Simulation summary

[r²SCAN] SrAu2Cu in R-3m, (11-20) surface, 11.1 Å film: average distance from each atom to its closest neighbor = 2.755 angstrom, vertical distance between the film's topmost and bottommost nuclei = 8.889 angstrom, smallest interatomic separation = 2.591 angstrom
[GGA-PBEsol] Mg2CuAl, (0001) film, about 13 Å thick (on the ordered crystal's own axes), with Cd for the outermost Mg: average distance from each atom to its closest neighbor = 2.643 angstrom, thickness between the outermost atoms = 11.11 angstrom, nearest-neighbour separation between a substitutional atom and the host film = 2.785 angstrom
[r²SCAN] Nb6PtGa in I4/mmm, (100) surface, 11.9 Å film: average distance from each atom to its closest neighbor = 2.744 angstrom, vertical distance between the film's topmost and bottommost nuclei = 10.28 angstrom, smallest interatomic separation = 2.695 angstrom
[GGA-PBEsol] Pt8Al, slab cut parallel to the (100) plane, parent-cubic {110} orientation, thickness of about 8 Å, with replacement of the outermost platinum by copper: average distance from each atom to its closest neighbor = 2.533 angstrom, thickness between the outermost atoms = 6.466 angstrom, nearest-neighbour separation between a substitutional atom and the host film = 2.504 angstrom
[GGA-PBEsol] CoRh2Te4, slab cut parallel to the (001) plane, thickness ≈ 12 Å, indices referred to the ordered cell, Se substituted for the outermost Te: average distance from each atom to its closest neighbor = 2.456 angstrom, thickness between the outermost atoms = 10.22 angstrom, nearest-neighbour separation between a substitutional atom and the host film = 2.306 angstrom
[HSE] BaSrCrO4(010) slab in P21/m, film thickness 11.5 Å: average distance from each atom to its closest neighbor = 1.973 angstrom, vertical distance between the film's topmost and bottommost nuclei = 10.92 angstrom, smallest interatomic separation = 1.729 angstrom
[r²SCAN] Al2GeS in I-42d, (110) surface, 5.9 Å film: average distance from each atom to its closest neighbor = 2.365 angstrom, vertical distance between the film's topmost and bottommost nuclei = 4.885 angstrom, smallest interatomic separation = 2.300 angstrom
[HSE] ordered In0.8Al0.2P0.4Sb0.6(010) slab in Cm, film thickness 4.4 Å: average distance from each atom to its closest neighbor = 2.524 angstrom, vertical distance between the film's topmost and bottommost nuclei = 3.356 angstrom, smallest interatomic separation = 2.287 angstrom
[r²SCAN] Hg3STe2 in Cmc21, (010) surface, 3.8 Å film: average distance from each atom to its closest neighbor = 2.590 angstrom, vertical distance between the film's topmost and bottommost nuclei = 2.230 angstrom, smallest interatomic separation = 2.487 angstrom
[r²SCAN] Pt3CuAl2(110) slab in P4/mmm, film thickness 6.0 Å: average distance from each atom to its closest neighbor = 2.533 angstrom, vertical distance between the film's topmost and bottommost nuclei = 4.407 angstrom, smallest interatomic separation = 2.459 angstrom
[GGA-PBEsol] PdNi4, slab cut parallel to the (100) plane, parent-cubic {211} orientation, thickness of about 7 Å, with replacement of the outermost nickel by platinum: average distance from each atom to its closest neighbor = 2.445 angstrom, thickness between the outermost atoms = 6.573 angstrom, nearest-neighbour separation between a substitutional atom and the host film = 2.456 angstrom
[r²SCAN] NbFe4Pt5 in P4/mmm, (110) surface, 7.7 Å film: average distance from each atom to its closest neighbor = 2.647 angstrom, vertical distance between the film's topmost and bottommost nuclei = 6.143 angstrom, smallest interatomic separation = 2.608 angstrom
[r²SCAN] MoPt3(110) slab in Pmmm, film thickness 9.0 Å: average distance from each atom to its closest neighbor = 2.659 angstrom, vertical distance between the film's topmost and bottommost nuclei = 6.858 angstrom, smallest interatomic separation = 2.546 angstrom
[r²SCAN] Ru5Pt4(100) slab in I4/mmm, film thickness 8.1 Å: average distance from each atom to its closest neighbor = 2.574 angstrom, vertical distance between the film's topmost and bottommost nuclei = 6.724 angstrom, smallest interatomic separation = 2.488 angstrom
[r²SCAN] SrIn2N2 in P63/mmc, (11-20) surface, 7.0 Å film: average distance from each atom to its closest neighbor = 2.206 angstrom, vertical distance between the film's topmost and bottommost nuclei = 5.636 angstrom, smallest interatomic separation = 2.086 angstrom
[r²SCAN] Al3PAsSb(110) slab in C2221, film thickness 11.0 Å: average distance from each atom to its closest neighbor = 2.451 angstrom, vertical distance between the film's topmost and bottommost nuclei = 10.28 angstrom, smallest interatomic separation = 2.342 angstrom